First-principles data

When neutral antisite Li on the Cr sublattice (Li_Cr) in Cr1 Li2 Na1 O4 (space group I-42m) (32-atom cell) is calculated with GGA-PBEsol, the density of states N(E) averaged over approximately E_F ± 0.4 eV is 0.363 states/eV per atom, the spin polarization P close to the Fermi level is -39.87 %, the total spin magnetic moment of the cell is 1.003 μB and the max. atomic spin moment m_s is 0.244 μB. We ran BEEF-vdW on Cu1 Nb2 Zn3 (space group P6_3/mmc) (remark: doubtful: it includes the strain energy of another functional's geometry) and found that its formation energy per atom is -0.07 eV atom⁻¹. We ran HISS on a (110)-cut slab of Cu1 Ge1 P2 (about 8 Å thick (on the ordered crystal's own axes), with Sb for the outermost P) and found that its ionization energy is 5.25 eV. We ran rev-vdW-DF2 on Mg4Au6InHg (space group P2/m) and found that its density of states N(E) averaged over approximately E_F ± 0.4 eV is 0.260 states/eV per atom. When C6 Hf1 N2 V4 Zr3 (space group Pm) is calculated with GGA-PBEsol, the computed band gap E_g is 0.00 eV. When the (110) facet of wolframite-type scandium orthotantalate (3.7 Å film) is calculated with HSE03, the computed band gap E_g is 5.06 eV. We ran PET-OMat-S (machine-learned potential) on a Si atom occupying a C lattice site (Si_C) (next to 3 Ta and 3 Zr) in C2 N1 Ta1 Zr2 (space group P3m1) (1 in 8) and found that its substitution energy is 3.04 eV. We ran HSE on a neutral Se-on-Hg antisite in Cd3HgSe2Te2 (space group Amm2) (32-atom cell) and found that its computed widest DOS gap near the Fermi level E_F is 1.229 eV and its computed occupied-unoccupied gap is 1.229 eV. When a Mo atom occupying a Ti lattice site (Mo_Ti) (6-fold site) in Ni1 Ti2 (space group Fd-3m) (1 in 16) is calculated with HSE12, the density of states N(E) averaged over approximately E_F ± 0.4 eV is 0.406 states/eV per atom. We ran r²SCAN on Nb5Ru6Pt (space group Immm) and found that its volume is 15.6 A^3/atom. When Al substituting for Ir (13-fold site) in Ir3Si (space group I4/mcm) (1 in 24) is calculated with r²SCAN, the length of lattice vector a is 5.255 Å, the cell length c is 7.986 Å, the avg. dopant–NN distance (13 neighbors) is 2.722 Å and the relative change in volume per atom is -0.057 %. We ran SCC-DFTB (tight binding) on the (11-20) facet of 4H-elemental silver (space group P6_3/mmc) (7.2 Å film) and found that its density of states N(E) averaged over approximately E_F ± 0.2 eV is 0.232 states/eV per atom. We ran AM05 on an I atom occupying a Se lattice site (I_Se) (next to 4 Cd) in Cd2 S2 Se1 Zn1 (space group R3) (1 in 4) (remark: doubtful: it includes the strain energy of another functional's geometry) and found that its substitution energy is 1.42 eV. We ran HSE on B1 Rh6 Ti2 (space group Fm-3m) (remark: doubtful: it includes the strain energy of another functional's geometry) and found that its formation energy per atom is -0.86 eV atom⁻¹. When a P atom occupying a Ge lattice site (P_Ge) (site 4 of 8) in Ge8 Si1 Sn3 (space group P3m1) (1 in 24) is calculated with GGA-PBEsol, the computed occupied-unoccupied gap is 0.000 eV. When As4 In7 P1 Sb2 (space group R3m) is calculated with HSE, the computed occupied-unoccupied gap is 0.086 eV. When S substituting for C (next to 3 Nb, 1 Ta and 2 Ti) in TiNb4TaC6 (space group P1) (1 in 18) is calculated with r²SCAN, the length of lattice vector a is 3.171 Å, the unit-cell parameter b is 6.358 Å, the cell length c is 7.114 Å, the avg. dopant–NN distance (6 neighbors) is 2.448 Å and the relative change in volume per atom is 2.536 %. We ran r²SCAN on Cr1 Mo7 W1 (space group Fmm2) and found that its mean nearest-neighbour (NN) distance of tungsten for a coordination number of 8 is 2.707 Å. When an Ir atom occupying an Os lattice site (Ir_Os) in H6 Li4 Os1 (space group R-3c) (1 in 4) is calculated with HSE (remark: doubtful: it includes the strain energy of another functional's geometry), the substitution energy is 0.74 eV. When the (0001) facet of Ir2 Sc4 Si1 (space group R-3m) (14.6 Å film) is calculated with r2SCAN+SOC, the density of states N(E) averaged over approximately E_F ± 0.2 eV is 0.452 states/eV per atom. We ran SevenNet-l3i5 (machine-learned potential) on In2 N6 Sc1 Y3 (space group Pmmm) and found that its volume is 13.8 A^3/atom. We ran vdW-DF2 on Mn substituting for Mg in zinc-blende MgSe (space group F-43m) (1 in 27) and found that its total spin magnetic moment of the cell is 5 μB and its max. atomic spin moment m_s is 4.259 μB. We ran r²SCAN on the (11-20) facet of Cu3 Ni2 Pt1 (space group P3m1) (3.9 Å film) and found that its magnetic moment is 0.33 μ_B/atom. We ran HSE on the (110) facet of Cu1 Ir1 Pd1 Ti1 (space group F-43m) (8.5 Å film) and found that its computed band gap E_g is 0.00 eV. When a vanadium atom occupying a Cr lattice site in A15 Cr3Rh (1 in 24) is calculated with r²SCAN (remark: doubtful), the density of states N(E) averaged over approximately E_F ± 0.4 eV is 0.982 states/eV per atom, the spin polarization P close to the Fermi level is 0.77 %, the total spin magnetic moment of the cell is 1.901 μB and the max. atomic spin moment m_s is 2.422 μB. When the (001) surface of Ti2Fe3Pt4 (space group C2/m) (15.3 Å film) is calculated with BEEF-vdW (remark: doubtful: it includes the strain energy of another functional's geometry), the surface energy per unit area is 2.17 J m⁻². We ran GGA-PBEsol on the (010) facet of C4 Ru1 Sr3 (space group C2/m) (5.6 Å film) and found that its surface energy per unit area is 1.15 J m⁻². We ran LDA on C5 Si2 Sn1 (space group I-4) and found that its electron effective mass is 0.68 mₑ. We ran HISS on a neutral vacancy on the Te sublattice (V_Te) (site 1 of 3) in a sheet of Mo1 Se1 Te3 W1 (36-atom cell) and found that its computed widest DOS gap near the Fermi level E_F is 1.488 eV and its computed occupied-unoccupied gap is 1.488 eV. We ran GGA-PBEsol on Cs1 Sb1 Sn1 (space group C2/m) and found that its density of states N(E) averaged over approximately E_F ± 0.4 eV is 0.199 states/eV per atom. When Mn1 O8 Pt1 S2 (space group C2/m) is calculated with HSEsol, the max. atomic spin moment m_s is 4.560 μB. When the (010) facet of ordered W0.5Mo0.5 (space group Amm2) (4.4 Å film) is calculated with r²SCAN, the WF is 4.51 eV.